Ag1 Ca1 F4 (C2/c, monoclinic), neutral interstitial fluorine, calculated in a cell of 24 atoms by PBEsol+SOC → theoretical widest gap in the density of states around EF 3.421 eV, theoretical energy separation between the highest filled and lowest empty states 0.115 eV
La1 P1 Pd2 Sb1 (P4/nmm, tetragonal) by LDA (remark: doubtful) → mean density of states in a window of roughly ±0.2 eV centred on EF 0.366 states/eV per atom
LiAlSe2 (Pna21), (010) surface, 16.5 Å film by MGGAC → conduction band minimum below the vacuum level 2.83 eV
Al2 Ta1 Zn1 (P4/mmm, tetragonal), tin substituting for tantalum, on 1 of 8 sublattice sites by r2SCAN+D3(BJ)-ATM → substitutional energy 2.66 eV
IrAg2Zn8 (Immm), (001) surface, 11.3 Å film by HSE06 (remark: doubtful) → mean density of states in a window of roughly ±0.2 eV centred on EF 0.273 states/eV per atom
Nb1 Sb1 Zr1 (Pnma, orthorhombic), (1 0 0)-oriented surface, 7.3 Å thin film by MACE-MPA-0 (machine-learned potential) → γ_surf 1.85 J m-2
Pt1 S6 Sn2 (R-3, rhombohedral), free-standing 2D crystal, 2L by HSE06+D3 → mean nearest-neighbor separation 2.413 angstrom, thickness between the outermost atoms 8.694 angstrom, average spacing between neighboring layers 5.940 angstrom
Ba1 Ga1 Zn1 (P63/mmc, hexagonal) by PET-OMat-S (machine-learned potential) → Voigt–Reuss–Hill shear modulus 12.05 GPa, Young's modulus (Voigt–Reuss–Hill average) 32.10 GPa, elastic constant C11 53.17 GPa, elastic constant C12 30.74 GPa, elastic constant C13 22.22 GPa, elastic constant C33 37.45 GPa
LaAu5Ga2Sn (P4/mmm), Zn substituting for Ga, 1 in 8 by SCAN+rVV10 (remark: doubtful: it includes the strain energy of another functional's geometry) → substitutional energy 0.32 eV
Au4 In1 Sn2 (Pbam, orthorhombic), (0 1 0)-oriented surface, 15.6 Å thin film by GGA-PBEsol → E_vac − EF 4.45 eV
Na2 O3 S1 (P-3, trigonal), neutral sodium antisite on the sulfur site, calculated in a cell of 36 atoms by LDA → net magnetic moment of the simulation cell (spin only) 3 μB, maximum site-projected spin moment 0.969 μB
As2 In3 P1 (Imm2, orthorhombic), (1 0 0)-oriented surface, 8.5 Å thin film by GGA-PBEsol → γ_surf 0.58 J m-2